With r²SCAN, we obtain for Li2CaThTe4 (P2/m) an electron effective mass of 0.56 m_0.